Computed values

Within BEEF-vdW on rev-vdW-DF2 geometries, an ordered monolayer of the carboxylic acid C7HF5O2 (R-COOH → RCOO* + ½ H2, R = pentafluorophenyl) on clean Ta(110) (remark: not checked against measurements; a small difference, which magnifies errors; at one density or more, a carboxylate has bent over, and binds through its carbon too) is found to have a reaction energy per added molecule (on going from 3.26 to 3.72 per nm², negative if favourable) of -1.2 eV and a reaction energy per added molecule (on going from 3.72 to 4.35 per nm², negative if favourable) of -1.4 eV.
An ordered monolayer of the phosphonic acid C8H19O3P (R-PO(OH)2 → RPO3H* + ½ H2, R = octyl) on bare (100) surface of TiC was studied in r2SCAN+rVV10 on rev-vdW-DF2 geometries (remark: not checked against measurements; a small difference, which magnifies errors), where its reaction energy per added molecule (on going from 3.06 to 3.57 per nm², negative if favourable) equals -3.5 eV and its reaction energy per added molecule (on going from 3.57 to 4.29 per nm², negative if favourable) equals -2.3 eV.
Within BEEF-vdW on rev-vdW-DF2 geometries, an ordered monolayer of the thiol C8H18S (R-SH → RS* + H*, R = octyl, H* on a surface anion) on bare β-Ga2O3(010) (remark: not checked against measurements; the uncoated surface has a lower, rebuilt form; a small difference, which magnifies errors) is found to have a reaction energy per added molecule (on going from 1.46 to 2.91 per nm², negative if favourable) of -1.9 eV and a reaction energy per added molecule (on going from 2.91 to 4.37 per nm², negative if favourable) of -0.9 eV.
An ordered monolayer of the phosphonic acid C11H26NO3P (R-PO(OH)2 → RPO3H* + H*, R = 11-aminoundecyl, H* on a surface anion) on bare (10-10) surface of AlN was studied in BEEF-vdW on rev-vdW-DF2 geometries (remark: not checked against measurements; a small difference, which magnifies errors; at one density or more, protons moved, so the layer isn't quite the equation's product; at one density or more, the molecules pull a cation off the surface, and may etch it), where its reaction energy per added molecule (on going from 3.24 to 4.32 per nm², negative if favourable) equals -3.3 eV.
Within r2SCAN+rVV10 on rev-vdW-DF2 geometries, an ordered monolayer of C6H6O (R-OH → RO* + ½ H2, R = phenyl) on bare Ni(111) (remark: not checked against measurements; a small difference, which magnifies errors; at one density or more, a ring has leant over, and binds through its carbons) is found to have a reaction energy per added molecule (on going from 3.21 to 3.85 per nm², negative if favourable) of -3.0 eV and a reaction energy per added molecule (on going from 3.85 to 4.81 per nm², negative if favourable) of 0.1 eV.
Within BEEF-vdW on rev-vdW-DF2 geometries, an ordered monolayer of the phosphonic acid C7H9O3P (R-PO(OH)2 → RPO3H* + ½ H2, R = benzyl) on bare (100) surface of TiN (remark: not checked against measurements; a small difference, which magnifies errors) is found to have a reaction energy per added molecule (on going from 3.20 to 3.74 per nm², negative if favourable) of -2.6 eV and a reaction energy per added molecule (on going from 3.74 to 4.48 per nm², negative if favourable) of -1.8 eV.
Within rev-vdW-DF2, an ordered monolayer of the carboxylic acid C12H24O3 (R-COOH → RCOO* + ½ H2, R = 11-hydroxyundecyl) on clean Ir(111) (remark: not checked against measurements; a thicker slab probably binds a little more strongly; a small difference, which magnifies errors) is found to have a reaction energy per added molecule (on going from 3.93 to 4.49 per nm², negative if favourable) of -1.8 eV and a reaction energy per added molecule (on going from 4.49 to 5.24 per nm², negative if favourable) of -1.2 eV.
An ordered monolayer of the thiol C11H22S (R-SH → RS* + H*, R = undec-10-enyl, H* on a surface anion) on bare wurtzite ZnO(10-10) was studied in optB88-vdW on rev-vdW-DF2 geometries (remark: not checked against measurements; a small difference, which magnifies errors), where its reaction energy per added molecule (on going from 2.98 to 3.98 per nm², negative if favourable) equals -2.9 eV and its reaction energy per added molecule (on going from 3.98 to 4.47 per nm², negative if favourable) equals -2.2 eV.
An ordered monolayer of the phosphonic acid C10H6F17O3P (R-PO(OH)2 → RPO3H* + ½ H2, R = 1H,1H,2H,2H-perfluorodecyl) on clean Cu(111) was studied in BEEF-vdW on rev-vdW-DF2 geometries (remark: not checked against measurements; a small difference, which magnifies errors), where its reaction energy per added molecule (on going from 2.60 to 3.04 per nm², negative if favourable) equals -3.1 eV.
An ordered monolayer of the phosphonic acid C11H25O3P (R-PO(OH)2 → RPO3H* + ½ H2, R = undecyl) on clean Pt(111) was studied in r2SCAN+rVV10 on rev-vdW-DF2 geometries (remark: not checked against measurements; a small difference, which magnifies errors), where its reaction energy per added molecule (on going from 3.75 to 4.28 per nm², negative if favourable) equals -1.3 eV.
An ordered monolayer of the thiol C6H6S (R-SH → RS* + H*, R = phenyl, H* on a surface anion) on clean (001) surface of monoclinic ZrO2 was studied in BEEF-vdW on rev-vdW-DF2 geometries (remark: not checked against measurements; the surface may rebuild to a lower form; a small difference, which magnifies errors), where its reaction energy per added molecule (on going from 2.48 to 3.73 per nm², negative if favourable) equals -0.4 eV.
An ordered monolayer of the alkyne C14H26 (R-C≡CH → RCC* + ½ H2, R = dodecyl) on clean Rh(111) was studied in BEEF-vdW on rev-vdW-DF2 geometries (remark: not checked against measurements; a small difference, which magnifies errors), where its reaction energy per added molecule (on going from 4.02 to 4.60 per nm², negative if favourable) equals -2.2 eV and its reaction energy per added molecule (on going from 4.60 to 5.36 per nm², negative if favourable) equals -2.5 eV.
An ordered monolayer of C6H6O (R-OH → RO* + H*, R = phenyl, H* on a surface anion) on bare rutile SnO2(110) was studied in r2SCAN+rVV10 on rev-vdW-DF2 geometries (remark: not checked against measurements; sensitive to the slab's thickness; a small difference, which magnifies errors), where its reaction energy per added molecule (on going from 2.33 to 3.11 per nm², negative if favourable) equals -1.4 eV and its reaction energy per added molecule (on going from 3.11 to 4.66 per nm², negative if favourable) equals -1.1 eV.
Within optB88-vdW on rev-vdW-DF2 geometries, an ordered monolayer of the amine C10H6F17N (R-NH2 → RNH2*, R = 1H,1H,2H,2H-perfluorodecyl) on bare rutile GeO2(110) (remark: not checked against measurements; sensitive to the slab's thickness; a small difference, which magnifies errors) is found to have a reaction energy per added molecule (on going from 2.24 to 2.80 per nm², negative if favourable) of -3.0 eV and a reaction energy per added molecule (on going from 2.80 to 3.74 per nm², negative if favourable) of -1.7 eV.
An ordered monolayer of the thiol C8H18S (R-SH → RS* + ½ H2, R = octyl) on clean Al(111) was studied in r2SCAN+rVV10 on rev-vdW-DF2 geometries (remark: not checked against measurements; a thicker slab binds a little more weakly; a small difference, which magnifies errors), where its reaction energy per added molecule (on going from 3.63 to 4.15 per nm², negative if favourable) equals -1.0 eV and its reaction energy per added molecule (on going from 4.15 to 4.84 per nm², negative if favourable) equals -1.4 eV.
An ordered monolayer of the aminosilane C10H16F9NSi (O-H* + R-SiMe2(NMe2) → O-SiMe2R* + HNMe2, R = 1H,1H,2H,2H-perfluorohexyl) on α-Al2O3(0001) (hydroxylated, 15.3 μ-OH/nm²) was studied in optB88-vdW on rev-vdW-DF2 geometries (remark: not checked against measurements; a small difference, which magnifies errors), where its reaction energy per added molecule (on going from 2.04 to 2.56 per nm², negative if favourable) equals -1.0 eV and its reaction energy per added molecule (on going from 2.56 to 3.41 per nm², negative if favourable) equals 4.0 eV.
Within BEEF-vdW on rev-vdW-DF2 geometries, an ordered monolayer of the amine C6H7N (R-NH2 → RNH2*, R = phenyl) on bare Au(111) (remark: not checked against measurements; without the herringbone reconstruction; a small difference, which magnifies errors; at one density or more, no molecule is bonded to the surface; at one density or more, not every molecule is bonded to the surface) is found to have a reaction energy per added molecule (on going from 3.92 to 4.58 per nm², negative if favourable) of -0.5 eV.
Within optB88-vdW on rev-vdW-DF2 geometries, an ordered monolayer of the thiol C6HF5S (R-SH → RS* + ½ H2, R = pentafluorophenyl) on clean W(110) (remark: not checked against measurements; a small difference, which magnifies errors; at one density or more, a packing with broken molecules is lower, so the layer may not last) is found to have a reaction energy per added molecule (on going from 2.83 to 3.54 per nm², negative if favourable) of -2.6 eV and a reaction energy per added molecule (on going from 3.54 to 4.04 per nm², negative if favourable) of -2.5 eV.
Within BEEF-vdW on rev-vdW-DF2 geometries, an ordered monolayer of the thiol C12H26S (R-SH → RS* + H*, R = dodecyl, H* on a surface anion) on bare La2O3(0001) in its hexagonal polymorph (remark: not checked against measurements; a small difference, which magnifies errors; at one density or more, includes a rearrangement of the surface) is found to have a reaction energy per added molecule (on going from 2.99 to 3.74 per nm², negative if favourable) of -3.2 eV and a reaction energy per added molecule (on going from 3.74 to 4.99 per nm², negative if favourable) of 2.7 eV.
Within optB88-vdW on rev-vdW-DF2 geometries, an ordered monolayer of the alkene C14H28 (Si-H* + R-CH=CH2 → Si-CH2CH2R*, R = dodecyl) on (110) face of Si with one Si–H bond per top-layer atom (remark: not checked against measurements; a small difference, which magnifies errors) is found to have a reaction energy per added molecule (on going from 3.19 to 4.79 per nm², negative if favourable) of -2.8 eV.
Within r2SCAN+rVV10 on rev-vdW-DF2 geometries, an ordered monolayer of the alkene C12H7F17 (C-H* + R-CH=CH2 → C-CH2CH2R*, R = 1H,1H,2H,2H-perfluorodecyl) on diamond(111):H at full coverage (one H per topmost C atom) (remark: not checked against measurements; a small difference, which magnifies errors) is found to have a reaction energy per added molecule (on going from 2.61 to 3.04 per nm², negative if favourable) of -2.6 eV and a reaction energy per added molecule (on going from 3.04 to 3.65 per nm², negative if favourable) of -0.6 eV.
An ordered monolayer of the amine C6H7N (R-NH2 → RNH2*, R = phenyl) on clean Mo(110) was studied in rev-vdW-DF2 (remark: not checked against measurements; a small difference, which magnifies errors; at one density or more, a ring has leant over, and binds through its carbons), where its reaction energy per added molecule (on going from 3.58 to 4.09 per nm², negative if favourable) equals 0.3 eV.
Within rev-vdW-DF2, an ordered monolayer of the carboxylic acid C9H18O2 (R-COOH → RCOO* + ½ H2, R = octyl) on clean Ti(0001) (remark: not checked against measurements; r2SCAN+rVV10's magnetism here may be an artefact; a small difference, which magnifies errors; at one density or more, a carboxylate has bent over, and binds through its carbon too; at one density or more, without spin, though the layer may be magnetic) is found to have a reaction energy per added molecule (on going from 3.85 to 4.49 per nm², negative if favourable) of -5.4 eV and a reaction energy per added molecule (on going from 4.49 to 5.39 per nm², negative if favourable) of -3.2 eV.
An ordered monolayer of the thiol C12H23F3S (R-SH → RS* + H*, R = 12,12,12-trifluorododecyl, H* on a surface anion) on bare rutile TiO2(110) was studied in r2SCAN+rVV10 on rev-vdW-DF2 geometries (remark: not checked against measurements; sensitive to the slab's thickness; a small difference, which magnifies errors), where its reaction energy per added molecule (on going from 2.61 to 3.49 per nm², negative if favourable) equals -1.5 eV.
An ordered monolayer of the carboxylic acid C3H6O2 (R-COOH → RCOO* + ½ H2, R = ethyl) on bare NiAl(110) was studied in optB88-vdW on rev-vdW-DF2 geometries (remark: not checked against measurements; a small difference, which magnifies errors), where its reaction energy per added molecule (on going from 3.46 to 4.33 per nm², negative if favourable) equals -2.0 eV.
Within r2SCAN+rVV10 on rev-vdW-DF2 geometries, an ordered monolayer of the amine C6H7N (R-NH2 → RNH2*, R = phenyl) on clean Ru(0001) (remark: not checked against measurements; a small difference, which magnifies errors; at one density or more, not every molecule is bonded to the surface) is found to have a reaction energy per added molecule (on going from 3.97 to 4.54 per nm², negative if favourable) of -0.2 eV.
Within optB88-vdW on rev-vdW-DF2 geometries, an ordered monolayer of the carboxylic acid C11H5F17O2 (R-COOH → RCOO* + ½ H2, R = 1H,1H,2H,2H-perfluorodecyl) on clean Pd(111) (remark: not checked against measurements; r2SCAN+rVV10's magnetism here may be an artefact; a small difference, which magnifies errors) is found to have a reaction energy per added molecule (on going from 3.05 to 3.81 per nm², negative if favourable) of -1.3 eV.
An ordered monolayer of the phosphonic acid C6H7O3P (R-PO(OH)2 → RPO3H* + ½ H2, R = phenyl) on clean Nb(110) was studied in rev-vdW-DF2 (remark: not checked against measurements; a small difference, which magnifies errors; at one density or more, a ring has leant over, and binds through its carbons; at one density or more, a proton has passed between the heads, so the equation gives their average form), where its reaction energy per added molecule (on going from 3.72 to 4.34 per nm², negative if favourable) equals -1.2 eV.
Within BEEF-vdW on rev-vdW-DF2 geometries, an ordered monolayer of the phosphonic acid C4H11O3P (R-PO(OH)2 → RPO3H* + ½ H2, R = butyl) on bare WC(0001), ending in W (remark: not checked against measurements; a small difference, which magnifies errors) is found to have a reaction energy per added molecule (on going from 3.42 to 3.90 per nm², negative if favourable) of -3.1 eV and a reaction energy per added molecule (on going from 3.90 to 4.55 per nm², negative if favourable) of -3.3 eV.
An ordered monolayer of the amine C8H19N (R-NH2 → RNH2*, R = octyl) on bare θ-TaN(0001), ending in Ta was studied in rev-vdW-DF2 (remark: not checked against measurements; the uncoated surface has a lower, rebuilt form; a small difference, which magnifies errors), where its reaction energy per added molecule (on going from 3.84 to 4.48 per nm², negative if favourable) equals -1.5 eV and its reaction energy per added molecule (on going from 4.48 to 5.38 per nm², negative if favourable) equals -0.9 eV.
An ordered monolayer of the carboxylic acid C5H10O2 (R-COOH → RCOO* + ½ H2, R = butyl) on bare CoSi2(111), ending in a Si-Co-Si trilayer was studied in r2SCAN+rVV10 on rev-vdW-DF2 geometries (remark: not checked against measurements; a small difference, which magnifies errors), where its reaction energy per added molecule (on going from 3.28 to 4.10 per nm², negative if favourable) equals -2.8 eV.
An ordered monolayer of the thiol C6H5F9S (R-SH → RS* + H*, R = 1H,1H,2H,2H-perfluorohexyl, H* on a surface anion) on clean (001) surface of monoclinic HfO2 was studied in optB88-vdW on rev-vdW-DF2 geometries (remark: not checked against measurements; the surface may rebuild to a lower form; a small difference, which magnifies errors), where its reaction energy per added molecule (on going from 2.53 to 3.79 per nm², negative if favourable) equals -2.0 eV.